First-principles data

trigonal Sn3V2SSe9 in P3m1, no. 156 was studied in r2SCAN+rVV10, where its formation enthalpy equals -0.56 eV per atom.
orthorhombic FeLaSi2 in Cmcm, no. 63 was studied in r²SCAN, where its formation enthalpy equals -0.54 eV per atom.
trigonal RuCrTi2N4 in P3m1, no. 156 was studied in RPA@r2SCAN, where its formation enthalpy equals -0.68 eV per atom.
Within HSE, Na8AgAuBr6 in Immm is found to have a formation enthalpy of -1.26 eV per atom.